## TaMo (Cmmm), point defect V_{Mo}^×, supercell of 32 atoms
DFT-PBE results
electronic density of states near the Fermi level (within about 0.4 eV): 0.781 states/eV per atom

## Cd2SSe (P3m1), Bi substituting for Se, 1 in 9
DFT-PBEsol results
remark: doubtful
total magnetization of the cell: 0.986 Bohr magnetons

## wurtzite aluminum antimonide (P6_3mc), (10-10) surface, 15.1 Å slab
DFT-PBEsol results
calculated smallest direct gap: 1.020 eV
measured: bulk AlSb (F-43m): smallest direct gap 2.2 eV (Gamma-point gap)

## ZnSn3O4 (I4mm), atomically thin sheet, 2 layers thick
PBE+D3(BJ) results
effective mass of electrons: 0.87 m₀

## chalcopyrite silver gallium sulfide, (110) surface, 6.0 Å slab
DFT (LDA) results
calculated bandgap: 1.8 eV
measured: bulk AgGaS2 (I-42d): band gap 2.62 eV (298 K)

## BaSi, (100) film, about 8 Å thick
DFT-PBE results
calculated bandgap: 0.0 eV

## Ni3Zn2Al (P4/mmm)
DFT-PBE results
lattice parameter along the a axis: 2.782 Å
lattice parameter c: 9.404 Å

## Al (aluminum) (Fm-3m), (110) surface, 4.3 Å slab
PBEsol+D3(BJ) results
remark: doubtful
electronic density of states near the Fermi level (within about 0.2 eV): 0.470 states/eV per atom

## VO (vanadium monoxide) (R-3m), point defect Mo_{V}, 1 in every 16 substituted
DFT-PBE results
substitution energy: 2.8 eV

## SrPbHfTiO6 (I-4)
DFT (LDA) results
D_calc: 8.256 g/cm³
mean nearest-neighbour distance: 2.085 Å
lattice parameter along the a axis: 5.568 Å
lattice parameter c: 8.008 Å
avg. distance from Sr to its 12 NNs: 2.806 Å
avg. distance from Pb to its 12 NNs: 2.808 Å

## NaYS2 (sodium yttrium sulfide) (R-3m), (11-20) surface, 9.8 Å slab
DFT-r2SCAN results
IP: 4.9 eV

## Cd8Zn3HgS2Se10 (P1), point defect Bi_{Se} (site 4 of 10), 1 in every 10 substituted
MACE-MPA-0 (machine-learned potential) results
substitution energy: 1.9 eV

## SnO2 (tin dioxide), thin (100)-oriented layer, film thickness ~12 Å
DFT-HSE06 results
calculated bandgap: 2.9 eV

## B1 indium nitride, (110) surface, 11.5 Å slab
DFT (LDA) results
electronic density of states near the Fermi level (within about 0.2 eV): 0.178 states/eV per atom

## SiC (silicon carbide) (R3m), (11-20) surface, 6.2 Å slab
DFT-r2SCAN results
E_surf: 2.9 J/m2
measured: SiC (hexagonal, P63mc): mean surface energy 3 J/m²

## zincblende Si0.5Ge0.5, (110) surface, H-capped slab of thickness 7.8 Å
DFT-PBE results
electron affinity (EA): 3.0 eV